Calculated properties

Compound	Space group	Case	Theory	Result
SnGeBi4Te8	-	sheet, +2% uniaxial strain in its plane, at right angles to a shortest lattice vector, other dimensions held	PBEsol	strain energy 2.125 meV atom⁻¹; uniaxial stress (tension positive) 1.560 N/m
VNbN2	#174	-	PBEsol	C33 847.4 GPa; C44 243.8 GPa